Calculated properties

GGA-PBEsol run on tetragonal HfSiTe (hafnium silicon telluride) [P4/nmm], r2SCAN-relaxed structure (remark: without dispersion, so weakly bound layers or chains may lie too far apart) finished: a-axis ρ₀λ figure of merit in the constant-mean-free-path approximation = 19.7 ×10⁻¹⁶ Ω m², c-axis ρ₀λ figure of merit in the constant-mean-free-path approximation = 223 ×10⁻¹⁶ Ω m², resistivity × mean free path (constant MFP, based on direction-averaged conductivity) = 28.3 ×10⁻¹⁶ Ω m²
LAK run on tetragonal PdBi2, r2SCAN-relaxed structure (remark: without dispersion, so weakly bound layers or chains may lie too far apart; the lattice has imaginary phonons at 295 K in one or more functionals) finished: a-axis ρ₀λ figure of merit in the constant-mean-free-path approximation = 11.5 ×10⁻¹⁶ Ω m², c-axis ρ₀λ figure of merit in the constant-mean-free-path approximation = 15.1 ×10⁻¹⁶ Ω m², resistivity × mean free path (constant MFP, based on direction-averaged conductivity) = 12.5 ×10⁻¹⁶ Ω m²
r2SCAN meta-GGA run on SrCu2Sb2 [P4/nmm], r2SCAN structure finished: a-axis ρ₀λ figure of merit in the constant-mean-free-path approximation = 14.7 ×10⁻¹⁶ Ω m², c-axis ρ₀λ figure of merit in the constant-mean-free-path approximation = 50.4 ×10⁻¹⁶ Ω m², resistivity × mean free path (constant MFP, based on direction-averaged conductivity) = 19.3 ×10⁻¹⁶ Ω m²
GGA-PBEsol run on rock-salt SnAs [Fm-3m] (remark: not checked against measurements; the phonons aren't converged) finished: ρ₀λ product (constant mean free path approximation) = 9.33 ×10⁻¹⁶ Ω m²
TASK run on rhombohedral LaNi2Si [R-3m] (remark: not checked against measurements) finished: a-axis ρ₀λ figure of merit in the constant-mean-free-path approximation = 9.33 ×10⁻¹⁶ Ω m², c-axis ρ₀λ figure of merit in the constant-mean-free-path approximation = 30.9 ×10⁻¹⁶ Ω m², (ρ₀λ)_avg, average over transport directions, constant mean free path = 12.2 ×10⁻¹⁶ Ω m²
LAK run on Heusler Ni2TaAl (remark: not checked against measurements; the lattice has imaginary phonons at 295 K in one or more functionals) finished: ρ₀λ product (constant mean free path approximation) = 12.1 ×10⁻¹⁶ Ω m²
LAK run on rutile-type iridium oxide (remark: not checked against measurements) finished: a-axis ρ₀λ figure of merit in the constant-mean-free-path approximation = 10.6 ×10⁻¹⁶ Ω m², c-axis ρ₀λ figure of merit in the constant-mean-free-path approximation = 16.1 ×10⁻¹⁶ Ω m², (ρ₀λ)_avg, average over transport directions, constant mean free path = 12.0 ×10⁻¹⁶ Ω m²
GGA-PBEsol run on hexagonal YPdPb [P-62m], r2SCAN-relaxed structure finished: a-axis ρ₀λ figure of merit in the constant-mean-free-path approximation = 52.8 ×10⁻¹⁶ Ω m², c-axis ρ₀λ figure of merit in the constant-mean-free-path approximation = 13.2 ×10⁻¹⁶ Ω m², resistivity × mean free path (constant MFP, based on direction-averaged conductivity) = 26.4 ×10⁻¹⁶ Ω m²
HSE06 hybrid DFT run on orthorhombic LuPd2Ge [Pnma], structure relaxed with r2SCAN, axes chosen so that a > b > c finished: a-axis ρ₀λ figure of merit in the constant-mean-free-path approximation = 47.3 ×10⁻¹⁶ Ω m², ρλ along the b axis at constant λ = 22.8 ×10⁻¹⁶ Ω m², c-axis ρ₀λ figure of merit in the constant-mean-free-path approximation = 46.1 ×10⁻¹⁶ Ω m², resistivity × mean free path (constant MFP, based on direction-averaged conductivity) = 34.6 ×10⁻¹⁶ Ω m²
r²SCAN + SOC run on hexagonal LaGa2 [P6/mmm], r2SCAN-relaxed structure (remark: the lattice has imaginary phonons at 295 K in one or more functionals) finished: a-axis ρ₀λ figure of merit in the constant-mean-free-path approximation = 16.8 ×10⁻¹⁶ Ω m², c-axis ρ₀λ figure of merit in the constant-mean-free-path approximation = 24.0 ×10⁻¹⁶ Ω m², resistivity × mean free path (constant MFP, based on direction-averaged conductivity) = 18.6 ×10⁻¹⁶ Ω m²
HSE06 hybrid DFT run on tetragonal RhIn3 [P4_2/mnm], r2SCAN-relaxed structure finished: a-axis ρ₀λ figure of merit in the constant-mean-free-path approximation = 47.6 ×10⁻¹⁶ Ω m², c-axis ρ₀λ figure of merit in the constant-mean-free-path approximation = 34.5 ×10⁻¹⁶ Ω m², resistivity × mean free path (constant MFP, based on direction-averaged conductivity) = 42.2 ×10⁻¹⁶ Ω m²
TASK run on ZrNiGa [P-62m] (remark: not checked against measurements; the lattice has imaginary phonons at 295 K in one or more functionals) finished: a-axis ρ₀λ figure of merit in the constant-mean-free-path approximation = 277 ×10⁻¹⁶ Ω m², c-axis ρ₀λ figure of merit in the constant-mean-free-path approximation = 9.00 ×10⁻¹⁶ Ω m², (ρ₀λ)_avg, average over transport directions, constant mean free path = 25.3 ×10⁻¹⁶ Ω m²
LAK run on orthorhombic Sc3NiC4 [Immm], r²SCAN geometry, a < b < c setting finished: a-axis ρ₀λ figure of merit in the constant-mean-free-path approximation = 19.3 ×10⁻¹⁶ Ω m², ρλ along the b axis at constant λ = 30.0 ×10⁻¹⁶ Ω m², c-axis ρ₀λ figure of merit in the constant-mean-free-path approximation = 88.5 ×10⁻¹⁶ Ω m², resistivity × mean free path (constant MFP, based on direction-averaged conductivity) = 31.1 ×10⁻¹⁶ Ω m²
r2SCAN meta-GGA run on hexagonal Mg3Sn [P6_3/mmc], r2SCAN-relaxed structure finished: a-axis ρ₀λ figure of merit in the constant-mean-free-path approximation = 12.6 ×10⁻¹⁶ Ω m², c-axis ρ₀λ figure of merit in the constant-mean-free-path approximation = 9.74 ×10⁻¹⁶ Ω m², resistivity × mean free path (constant MFP, based on direction-averaged conductivity) = 11.5 ×10⁻¹⁶ Ω m²
r2SCAN meta-GGA run on Pd5HgP [P4/mmm], r2SCAN structure finished: a-axis ρ₀λ figure of merit in the constant-mean-free-path approximation = 14.5 ×10⁻¹⁶ Ω m², c-axis ρ₀λ figure of merit in the constant-mean-free-path approximation = 12.9 ×10⁻¹⁶ Ω m², resistivity × mean free path (constant MFP, based on direction-averaged conductivity) = 13.9 ×10⁻¹⁶ Ω m²
HSE06 hybrid DFT run on AlB2-type CaGa2 [P6/mmm], r2SCAN-relaxed structure (remark: the lattice has imaginary phonons at 295 K in one or more functionals) finished: a-axis ρ₀λ figure of merit in the constant-mean-free-path approximation = 17.5 ×10⁻¹⁶ Ω m², c-axis ρ₀λ figure of merit in the constant-mean-free-path approximation = 14.6 ×10⁻¹⁶ Ω m², resistivity × mean free path (constant MFP, based on direction-averaged conductivity) = 16.4 ×10⁻¹⁶ Ω m²
LAK run on hexagonal Lu5Pb3 [P6_3/mcm], r2SCAN-relaxed structure finished: a-axis ρ₀λ figure of merit in the constant-mean-free-path approximation = 48.7 ×10⁻¹⁶ Ω m², c-axis ρ₀λ figure of merit in the constant-mean-free-path approximation = 31.0 ×10⁻¹⁶ Ω m², resistivity × mean free path (constant MFP, based on direction-averaged conductivity) = 40.9 ×10⁻¹⁶ Ω m²
HSE06 hybrid DFT run on SrNi5P3 [Cmcm], r2SCAN structure, axes a < c < b finished: a-axis ρ₀λ figure of merit in the constant-mean-free-path approximation = 16.1 ×10⁻¹⁶ Ω m², ρλ along the b axis at constant λ = 34.7 ×10⁻¹⁶ Ω m², c-axis ρ₀λ figure of merit in the constant-mean-free-path approximation = 23.7 ×10⁻¹⁶ Ω m², resistivity × mean free path (constant MFP, based on direction-averaged conductivity) = 22.5 ×10⁻¹⁶ Ω m²
LAK run on hexagonal LuCuSn [P6_3/mmc], r2SCAN-relaxed structure finished: a-axis ρ₀λ figure of merit in the constant-mean-free-path approximation = 20.2 ×10⁻¹⁶ Ω m², c-axis ρ₀λ figure of merit in the constant-mean-free-path approximation = 34.5 ×10⁻¹⁶ Ω m², resistivity × mean free path (constant MFP, based on direction-averaged conductivity) = 23.5 ×10⁻¹⁶ Ω m²
GGA-PBEsol run on D88 Zr5Si3, r2SCAN-relaxed structure finished: a-axis ρ₀λ figure of merit in the constant-mean-free-path approximation = 31.4 ×10⁻¹⁶ Ω m², c-axis ρ₀λ figure of merit in the constant-mean-free-path approximation = 18.9 ×10⁻¹⁶ Ω m², resistivity × mean free path (constant MFP, based on direction-averaged conductivity) = 25.7 ×10⁻¹⁶ Ω m²
LAK run on CrB-type scandium monosilicide, relaxed using the r2SCAN functional, c the shortest axis and b the longest finished: a-axis ρ₀λ figure of merit in the constant-mean-free-path approximation = 39.5 ×10⁻¹⁶ Ω m², ρλ along the b axis at constant λ = 29.4 ×10⁻¹⁶ Ω m², c-axis ρ₀λ figure of merit in the constant-mean-free-path approximation = 7.03 ×10⁻¹⁶ Ω m², resistivity × mean free path (constant MFP, based on direction-averaged conductivity) = 14.9 ×10⁻¹⁶ Ω m²
GGA-PBEsol run on tetragonal PtPb3Bi [P4_2/mnm], r2SCAN-relaxed structure (remark: without dispersion, so weakly bound layers or chains may lie too far apart) finished: a-axis ρ₀λ figure of merit in the constant-mean-free-path approximation = 28.6 ×10⁻¹⁶ Ω m², c-axis ρ₀λ figure of merit in the constant-mean-free-path approximation = 14.7 ×10⁻¹⁶ Ω m², resistivity × mean free path (constant MFP, based on direction-averaged conductivity) = 21.8 ×10⁻¹⁶ Ω m²
HSE06 hybrid DFT run on ScCo2Si2 [I4/mmm] (remark: not checked against measurements; this method has a lower state, which isn't used) finished: a-axis ρ₀λ figure of merit in the constant-mean-free-path approximation = 19.8 ×10⁻¹⁶ Ω m², c-axis ρ₀λ figure of merit in the constant-mean-free-path approximation = 9.95 ×10⁻¹⁶ Ω m², (ρ₀λ)_avg, average over transport directions, constant mean free path = 14.9 ×10⁻¹⁶ Ω m²
GGA-PBEsol run on cubic Lu3Ni6Si2 [Im-3m], r2SCAN-relaxed structure finished: ρ₀λ product (constant mean free path approximation) = 41.8 ×10⁻¹⁶ Ω m²
r2SCAN meta-GGA run on orthorhombic SrMgPt [Pnma], r2SCAN-optimized geometry with lattice parameters b < a < c finished: a-axis ρ₀λ figure of merit in the constant-mean-free-path approximation = 25.4 ×10⁻¹⁶ Ω m², ρλ along the b axis at constant λ = 19.1 ×10⁻¹⁶ Ω m², c-axis ρ₀λ figure of merit in the constant-mean-free-path approximation = 25.8 ×10⁻¹⁶ Ω m², resistivity × mean free path (constant MFP, based on direction-averaged conductivity) = 23.0 ×10⁻¹⁶ Ω m²
HSE06 hybrid DFT run on triclinic Cu2Mo3Se4 [P-1], r²SCAN geometry, a < b < c setting finished: resistivity × mean free path (constant MFP, based on direction-averaged conductivity) = 106 ×10⁻¹⁶ Ω m²
HSE06 hybrid DFT run on cubic Pd3TlH [Pm-3m], r2SCAN-relaxed structure finished: ρ₀λ product (constant mean free path approximation) = 47.1 ×10⁻¹⁶ Ω m²
HSE06 hybrid DFT run on tetragonal YRe4Si2 [P4_2/mnm], r2SCAN-relaxed structure finished: a-axis ρ₀λ figure of merit in the constant-mean-free-path approximation = 26.7 ×10⁻¹⁶ Ω m², c-axis ρ₀λ figure of merit in the constant-mean-free-path approximation = 11.9 ×10⁻¹⁶ Ω m², resistivity × mean free path (constant MFP, based on direction-averaged conductivity) = 18.9 ×10⁻¹⁶ Ω m²
HSE06 hybrid DFT run on CoSn-type RhPb, r2SCAN-relaxed structure finished: a-axis ρ₀λ figure of merit in the constant-mean-free-path approximation = 53.0 ×10⁻¹⁶ Ω m², c-axis ρ₀λ figure of merit in the constant-mean-free-path approximation = 6.74 ×10⁻¹⁶ Ω m², resistivity × mean free path (constant MFP, based on direction-averaged conductivity) = 16.1 ×10⁻¹⁶ Ω m²
r²SCAN + SOC run on NaTl-type LiCd [Fd-3m], r2SCAN structure finished: ρ₀λ product (constant mean free path approximation) = 10.2 ×10⁻¹⁶ Ω m²
LAK run on Nb (niobium), r2SCAN-relaxed structure finished: ρ₀λ product (constant mean free path approximation) = 4.02 ×10⁻¹⁶ Ω m²
LAK run on BaPtIn2 [Cmcm], r2SCAN structure, axes a < c < b finished: a-axis ρ₀λ figure of merit in the constant-mean-free-path approximation = 23.4 ×10⁻¹⁶ Ω m², ρλ along the b axis at constant λ = 24.6 ×10⁻¹⁶ Ω m², c-axis ρ₀λ figure of merit in the constant-mean-free-path approximation = 19.0 ×10⁻¹⁶ Ω m², resistivity × mean free path (constant MFP, based on direction-averaged conductivity) = 22.1 ×10⁻¹⁶ Ω m²